Calculated properties

crystal; symmetry; case; theory; remark; result
CH3CHCHC(a) → CH2CHCHC(a) + H(a) on the Rh(111) facet; -; -; r²SCAN+rVV10//rev-vdW-DF2; "not checked against measurements; the slab's lower magnetic state isn't used"; reaction energy (each species adsorbed separately) -0.44 eV
vitreous Al2O3; -; reaction Al-O + NH3 → Al-NH2 + H-O of one molecule with one Al-O bond, one representative bond, d(Al–O) = 1.82 Å, forming ∠Al–O–Al = 118° and 132°, attacked Al bound to 5 O, leaving O to 3 Al; PBE0-D3(BJ) on r²SCAN+rVV10 geometries; "the same calculation in r2SCAN+rVV10 missed its lab check on reaction energies; a learned potential made the glass; other bonds change too; the search is unsure in glasses with a metal; the attacked bond doesn't fully break"; reaction energy (from the free gas and the empty glass, negative if favourable) 1.54 eV
reaction TaF5(g) + 13/4 SiH3CH3(g) → TaSi2(s) + 5/4 SiF4(g) + 13/4 H2(g) + 13/4 CH4(g), per TaF5 consumed; -; -; RPBE//rev-vdW-DF2; this method missed its lab check, putting depositions too far uphill; "electronic reaction energy -2.94 eV; reaction free energy with each gas at 1 bar (200 °C) -4.28 eV; reaction free energy with each gas at 1 bar (300 °C) -4.57 eV; reaction free energy with each gas at 1 bar (400 °C) -4.86 eV"
TiN(111) + 1 ML O (next-layer N sites) + 1/3 ML H (on O); -; reaction O-H* + WF6 → O-WF5* + HF, A = 0.93 nm² per cell; r²SCAN+rVV10; -; "H-F distance at the transition state (a bond that the reaction forms) 0.95 Å; W-O distance at the transition state (a bond that the reaction forms) 2.10 Å; O-H distance at the transition state (a bond that the reaction breaks) 1.64 Å; W-F distance at the transition state (a bond that the reaction breaks) 2.77 Å; lower bound on the transition state's imaginary frequency 78 cm-1; zero-point correction to the transition-state energy (relative to the separated reactants) -0.04 eV"
iodine ad-atom on a free-standing single sheet of hexagonal BN; -; -; rev-vdW-DF2; -; most stable charge with Fermi level in mid gap -1 e
gas-phase dissociative ionization e⁻ + SnCl(NMe2) → Sn(NMe2)⁺ + Cl + 2 e⁻; -; -; CCSD(T)//ωB97X-D3(BJ); not checked against measurements; thermochemical threshold energy at 0 K 10.41 eV
Ar/graphene (single atom, free-standing sheet, C₆-ring vacancy with its 6 edge atoms replaced by O); -; -; transition-state theory on RPBE-D3(0) on r²SCAN+rVV10 geometries; "not checked against measurements; rough, by a factor of ten or more; no tunnelling"; "log10 of the rate of crossing the barrier through the sheet in s⁻¹ (per opening, from the gas at 1 bar, 25 °C) -3.9; log10 of the rate of crossing the barrier through the sheet in s⁻¹ (per opening, from the gas at 1 bar, 400 °C) 1.8"
electron-impact ion-pair formation from gas-phase ScCl3(OH2) giving ScCl2(OH2)⁺ and Cl⁻; -; -; r²SCAN-D4//ωB97X-D3(BJ); not checked against measurements; thermochemical threshold energy at 0 K 7.90 eV
monoclinic HfO2; -; titanium–oxygen defect pair (Ti_Hf–O_i), charge -2, on the O site with 3 Hf at 2.04 to 2.14 Å, atom: O with 3 Hf at 2.06 to 2.22 Å and 5 O at 2.36 to 2.60 Å, part of the defect; r2SCAN; -; Bader charge of O (ground state) -1.28 e
Ru2Si; Pnma; 0.2 at.% excess Ru; PBEsol + transition-state theory with r²SCAN vibrations; "the same calculation in r2SCAN missed its lab check on diffusion in compounds; a lower path may exist"; "Arrhenius activation energy at 300 °C of the net-transport (not tracer) diffusivity of whole formula units (along a) 4.77 eV; log10 of the net-transport (not tracer) diffusivity of whole formula units in cm²/s at 100 °C (along a) -61.1; log10 of the net-transport (not tracer) diffusivity of whole formula units in cm²/s at 300 °C (along a) -39.0; log10 of the net-transport (not tracer) diffusivity of whole formula units in cm²/s at 400 °C (along a) -32.8"
Si-O bond-breaking reaction in wet etching of As-doped oxide (modeled as a Si(OH)3-OAs(OH)2 cluster) by aqueous OH⁻; -; 3 additional explicit water molecules, 1 M etchant, associative mechanism; ωB97M-V/SMD//B3LYP-D4; this method missed its lab check; "Gibbs energy of the reactant complex relative to the separated reactants (25 °C) -15.2 kJ/mol; Gibbs energy of the first transition state relative to the separated reactants (Si-O forms and H transfer, 25 °C) 25.6 kJ/mol; Gibbs energy of the intermediate relative to the separated reactants (adduct, 25 °C) 6.5 kJ/mol; Gibbs energy of the second transition state relative to the separated reactants (Si-O breaks, 25 °C) 17.6 kJ/mol; Gibbs energy of the product complex relative to the separated reactants (25 °C) -10.1 kJ/mol"
wurtzite Ga0.75Sc0.25N:O with 12.5% anion-site substitution and 4.17% of cation sites vacant for charge compensation; -; zero stress, one Ga34Sc12N42O6 special quasirandom structure (SQS); HSE06 on r²SCAN+rVV10 geometries; this method missed its lab check; calculated band gap (counting any defect levels) 3.32 eV
gas-phase reaction NbCl4(NHtBu) → NbCl4 + NHtBu; -; -; PBE0-D3(BJ); -; "Nb-N distance to the leaving ligand in the reactant 1.893 Å; total Wiberg-Mayer bond order to the leaving ligand 1.29; relaxed force constant of the bond that breaks 397 N/m; Bader charge on the leaving ligand in the reactant -0.26 e; electronic dissociation energy to unrelaxed fragments 400 kJ/mol"
ZB GaAs; -; fluorine in an interstitial position (F_i), defect charge of -1; r2SCAN; -; on-site force constant of F (in any direction) 3.4 eV/Å²
non-crystalline silicon oxycarbide containing 9 atom % C but no H (simulation cell Si42C10O64); -; reaction Si-C + HF → Si-F + H-C of one molecule with one Si-C bond, at one 1.89 Å bond picked as typical, with the attacked Si bonded to 2 O and 2 C, and the leaving C to 4 Si at angles of 84°, 103° and 112° to the bond, at the transition state; r²SCAN+rVV10; the glass is a bond-switching model; "imaginary wavenumber with the rest of the glass held still 343 cm-1; distance from the attacked Si to the leaving C 2.09 Å; distance from the attacked Si to the molecule's F 1.88 Å; distance from the molecule's F to the transferred H 1.22 Å; distance from the leaving C to the transferred H 1.25 Å"
gaseous Ni(OH)2; -; name: dihydroxonickel; B2GP-PLYP-D3(BJ)//ωB97X-D3(BJ); not checked against measurements; adiabatic ionization energy 10.73 eV
underdense amorphous InGaZnO4 of density 4.75 g/cm³; -; "O atom (bonded to 1 In and 2 Ga; 3.35 Å from the defect) at an O vacancy (charge 0; the missing O was bonded to 2 In, 1 Ga and 1 Zn; nearest metals Zn at 1.8 Å, Ga at 1.9 Å, In at 2.6 Å, In at 2.6 Å and Ga at 3.3 Å)"; HSE06 on r²SCAN geometries; "such values missed their lab check; a learned potential made the glass"; quadrupole coupling C_Q of ¹⁷O 3.31 MHz
amorphous SiO2 with 4.1 OH/nm²; -; "bis(ethylcyclopentadienyl)ruthenium adsorbed on a full inhibitor layer of 1,3-diisopropylimidazol-2-ylidene (bound by IiPr + H* → C9H17N2*; 0.7 per nm²), A = 1.45 nm² per cell"; ωB97M-V//r²SCAN+rVV10; "not checked against measurements; one patch of a glass that a learned potential made; the slab has a lower form"; molecular adsorption energy (negative if bound) -0.98 eV
one Bi atom on free-standing graphene with a Stone-Wales defect; -; -; RPBE on r²SCAN+rVV10 geometries; not checked against measurements; barrier to pass through the sheet from where it lands 8.28 eV
Σ83 (992)[1-10] symmetric tilt grain boundary in bcc Mo; -; -; LAK + Landauer transport; the same calculation in r2SCAN missed its lab check; "specific resistance 0.818 fΩ m²; mean electron reflection probability 48.0 %; Landauer conductance per area 0.5867 ×10¹⁵ S/m²"
bare Ir(111) surface; -; "surface Ir atom (bonded to 9 Ir, and to Cl of the adsorbate; 0.1 Å above the adsorbate-free surface's top heavy atom; one of 3 alike) beside intact adsorbed SiCl4, θ = 0.98 nm⁻²"; r²SCAN+rVV10; at best metastable, as a reacted form is lower; "shortest bond length Ir-Ir 2.71 Å; longest bond length Ir-Ir 2.74 Å; bond length Ir-Cl (to the adsorbate) 2.42 Å"
single Mo adatom on the Ru(0001) surface whose outermost layer is one-quarter Mg; -; -; PBEsol; the added element's arrangement is assumed; energy change on exchange with a surface atom -1.163 eV
amorphous GaZnO_x (Ga/Zn = 2/1); -; "Zn atom (neighbours O at 1.97, 2.09, 2.12, 2.16 and 2.21 Å; nearest metal Zn at 2.82 Å; 2.71 Å from the defect) at an O vacancy holding two H (charge +1; as two H on metals; the missing O was bonded to 2 Ga and 2 Zn; nearest metals Ga at 2.2 Å, Zn at 2.4 Å, Ga at 2.4 Å, Zn at 2.6 Å and Ga at 3.6 Å)"; LAK on r²SCAN geometries; "a learned potential made the glass; the isotropic part lacks core polarization; this form is never the stable one in HSE06"; "isotropic ⁶⁷Zn hyperfine coupling -9.9 MHz; principal ⁶⁷Zn hyperfine value (smallest in size) -9.7 MHz; principal ⁶⁷Zn hyperfine value (middle in size) -10.0 MHz; principal ⁶⁷Zn hyperfine value (largest in size) -10.1 MHz"
H-covered GaN(0001); -; reaction H* + H* → H2(g) (recombinative desorption) at two neighbouring top atoms (In-H and Ga-H), H on three top atoms in four, 1.05 nm² cell; RPBE//r²SCAN+rVV10; not checked against measurements; "reaction energy (to the separated products) 1.00 eV; reaction energy (to the adsorbed products, before desorption) 1.06 eV; desorption energy of the gaseous product -0.06 eV"